Simulation summary

[r²SCAN+SOC] MoMnTa8 (space group P-1, no. 2): average DOS within approximately ±0.2 eV of the Fermi level = 0.895 states/eV per atom
[OFR2] Ni3Mo (space group Pmmm, no. 47): theoretical VBM–CBM gap = 0.00 eV
[DD-r²SCANH] CdZnS2 (space group R3m): theoretical VBM–CBM gap = 2.92 eV
[r²SCAN] V2NbSi6 (space group C222, no. 21): electrical resistivity at 300 K = 42.5 μΩ cm